First-principles data

HfSi [#62], interstitial C; RPBE + defect scattering theory (remark: not checked against measurements; only the initial slope, as a whole at.% may add far less; spin-orbit coupling would change it); average residual resistivity per at.% over crystal directions, dilute limit 60.0 μΩ cm per at.%
amorphous carbon-doped silicon oxide (SiCOH) with a methyl/Si molar ratio of two thirds (represented by Si₂₇C₁₈O₄₅H₅₄), one Kr atom; rev-vdW-DF2 on r²SCAN+rVV10 geometries (remark: not checked against measurements; the glass is a bond-switching model; in some cells one of the path's saddles is unconfirmed, so the barrier may be too low); median activation energy of permeability for 5 model cells (peak of the lowest-barrier path across the glass, gas-phase reference) 0.35 eV; migration barrier from the lowest-energy site to the highest saddle point on the most favorable path through the glass, median across 5 simulation cells 0.56 eV
gas-phase ion-pair formation e⁻ + Zr(MeCp)Me → Zr(MeCp)⁺ + CH3⁻ + e⁻; r²SCAN-D4//ωB97X-D3(BJ) (remark: not checked against measurements); minimum energy thermochemically required for the reaction at 0 K 8.35 eV
GaN (wurtzite), Mg content 25% and Si content 25% of cation sites, zero pressure, one Ga₂₄Mg₁₂Si₁₂N₄₈ SQS; r²SCAN+rVV10 (remark: not checked against measurements); v_L along c at constant D 8.78 km/s
pyridine adsorbed on bare bixbyite Y2O3(111), coverage 0.52 per nm², intact; rev-vdW-DF2//r²SCAN+rVV10; adsorption energy E_ads (negative = exothermic) -1.23 eV
O-adsorbed Pt(111) (θ = 22.5 O/nm², initially adsorbate-free surface), reaction 1/2 O2(g) → O(surface), cell area 0.80 nm²; rev-vdW-DF2//r²SCAN+rVV10 (remark: r2SCAN+rVV10 missed its lab check; a rebuilt layer, which a real surface needn't reach; r2SCAN+rVV10's magnetism here may be an artefact); integral reaction energy at this coverage, averaged from zero coverage -0.81 eV; mean energy of reaction for raising the coverage from 15.0 per nm² to this value -0.71 eV
a free-standing (101) film of 4 cation layers cut from anatase (I41/amd) TiO2, in-plane lattice relaxed, with areas as cut, bare; one-shot HSE06 on r²SCAN+rVV10 orbitals and geometries (remark: this method missed its lab check; the k-mesh can miss a band edge); ionization energy (IE) from the bulk VBM to the mean vacuum level of the two faces 8.38 eV
SiO₂ on 4H-SiC(0001) and (000-1), added F atom (bonded to 1 C at 1.33 Å; 1.7 Å into the amorphous SiO2 from the interface at the Si face (0001) of 4H-SiC) at a C dangling bond (backed by three Si, a C adatom over a second-layer C) with added F (charge 0; 1.1 Å into the amorphous SiO2 from the interface at the Si face (0001) of 4H-SiC) in a stack; PBEsol ΔSCF on HSE06 geometries (remark: atoms' shifts narrowly missed their lab check; one small model of the interface); F 1s core-level binding energy referenced to the VBM of 4H-SiC and calibrated against one experimental peak 684.82 eV
InGaZnO₄ (amorphous, low density, 4.75 g/cm³), O atom (neighbours In at 2.09 Å (which has 4 O), In at 2.10 Å (5 O), In at 2.14 Å (5 O); 2.46 Å from the defect) at an O vacancy holding one H (charge +1; as H on metal; the missing O was bonded to 3 In; nearest metals In at 1.9 Å, In at 2.1 Å, In at 2.1 Å, Zn at 3.2 Å and Zn at 3.4 Å); r²SCAN ΔSCF (remark: not checked against measurements; a learned potential made the glass; without the cell's charged background, about 0.2 eV higher per unit of positive charge); O 1s core-level shift (CLS) from the mean O binding energy in the pristine film -0.29 eV
SiH₃(ads) on Mo(110), A = 1.12 nm²; RPBE//rev-vdW-DF2; average formation energy per adsorbate at a coverage of 0.9 nm⁻², relative to gas-phase SiH₄ and H₂ -1.59 eV; average formation energy per adsorbate at a coverage of 1.8 nm⁻², relative to gas-phase SiH₄ and H₂ -1.68 eV; average formation energy per adsorbate at a coverage of 2.7 nm⁻², relative to gas-phase SiH₄ and H₂ -1.62 eV
surface-hydroxylated α-Al₂O₃(0001) with bridge-bonded OH at an areal density of 15.3 nm⁻², band of the Al-O stretch of OH bonded to two Al and Hf (mixed with the skeletal bend at Al bonded to six O; the higher in wavenumber of 2 such; one mode per cell) at the reacting site after the step O-H* + O-HfCl3* → (O)2HfCl2* + HCl (earlier: HfCl4 binds at O-H and loses Cl as HCl), simulation cell of 1.4 nm²; rev-vdW-DF2 (remark: the product may have lower forms); avg. bond length (stretching bonds) 1.827 angstrom
GaN (wurtzite), Mg content 16.7% and Hf content 16.7% of cation sites, zero stress, one Ga₃₂Mg₈Hf₈N₄₈ special quasirandom structure (SQS), single-domain; DFT (r2SCAN) (remark: not checked against measurements); elastic modulus C11 286 GPa; elastic modulus C12 128 GPa; elastic modulus C13 109 GPa; elastic modulus C33 253 GPa; elastic modulus C44 80 GPa
hydroxylated monoclinic HfO₂(1̄11), with 2.3 terminal OH and 2.3 bridging OH per nm², after replacing 3.1 OH per nm² by F, reaction OH(surface) + 1/2 F2(g) → F(surface) + 1/2 O2(g) + 1/2 H2(g), cell area 1.31 nm²; HSE06//r²SCAN+rVV10 (remark: not checked against measurements); integral reaction energy at this coverage, averaged from zero coverage -0.79 eV
a-WO₃ with 4.1 OH/nm² (W native oxide model), reaction C2H3O2* + H* → AcOH at a full inhibitor layer of acetic acid (bound by AcOH + OH* → C2H3O2* + H2O; 3.4 per nm²), supercell area of 1.46 nm²; rev-vdW-DF2//r²SCAN+rVV10 (remark: r2SCAN+rVV10 missed its lab check on layers' densities and losses; one patch of a glass that a learned potential made); ΔE_r (products adsorbed on the surface) 0.63 eV; overall reaction energy to the desorbed, non-interacting products 1.29 eV; by-product desorption energy 0.66 eV
the reaction Me-amd* + N2H4* → HMe-amd* + NH2NH* on Ni(111), HMe-amd: N,N'-dimethylacetamidine, Me-amd: N,N'-dimethylacetamidinate; r²SCAN+rVV10//rev-vdW-DF2 (remark: the same calculation in rev-vdW-DF2 missed its lab check); reaction barrier referenced to the separately adsorbed reactants 0.68 eV
Ca/Zr co-doped zinc-blende GaN (8.33% Ca and 8.33% Zr, as fractions of cation sites), zero pressure, one Ga₄₀Ca₄Zr₄N₄₈ SQS; r²SCAN+rVV10; mean q_B(Ga) 1.63 e; mean q_B(Zr) 2.27 e; mean q_B(Ca) 1.45 e; mean q_B(N) -1.67 e